orthorhombic Ti2TaRu in Ama2
functional: MGGAC
electronic density of states near the Fermi level (within about 0.2 eV): 0.940 states/eV per atom

NbRhCu4 in F-43m
functional: HSE06
remark: doubtful: it includes the strain energy of another functional's geometry
ΔHf: -0.11 eV/atom

Pd3Se4 in C2/m, -1% uniaxial strain along [100]
functional: HSE06
calculated Eg: 0.00 eV

triclinic C14H14Cl2N2OZn in P-1, at a pressure of 3 GPa
functional: rVV10
remark: doubtful: the cell isn't fully relaxed
effective mass of electrons: 5.42 mₑ

RaCrF6 in R-3m, on the lattice of RaMoF6
functional: LAK
electronic density of states near the Fermi level (within about 0.2 eV): 0.634 states/eV per atom
spin polarization around the Fermi energy: 100 %
largest atomic spin magnetic moment: 2.072 μ_B

orthorhombic In2AlSb3 in Cmcm
functional: MACE-MPA-0 (machine-learned potential)
remark: doubtful: it relaxed to a cell whose proportions differ from the given one's by over 8%
ΔHf: 0.03 eV/atom

trigonal Mg2CdZnO4 in P3m1, biaxially strained by +2.4% in the (0001) plane
functional: GW (G₀W₀@r²SCAN)
calculated Eg: 2.34 eV

triclinic Si2H7N3O2 in P-1
functional: r²SCAN+D3(BJ)
ΔHf: -0.21 eV/atom

Cs2AgSbF6 in Fm-3m
functional: LAK
average volume per atom: 20.0 Å³ per atom

tetragonal LaAsO4 in I4_1/amd, in the LaVO4 lattice
functional: MACE-MPA-0 (machine-learned potential)
bulk modulus K: 102 GPa

tetragonal La2BiAlO6 in I4/m
functional: r2SCAN
spectral reflectance at 589 nm: 16.65 %
refractive index at 589 nm: 2.379
k (589 nm): 0.000
refractive index at 193 nm: 2.436
k (193 nm): 1.202

tetragonal TiSiO4 in I4_1/a, uniaxially strained by +4.5% along [110], zero transverse strain
functional: revTPSS
calculated direct gap Eg,dir: 2.421 eV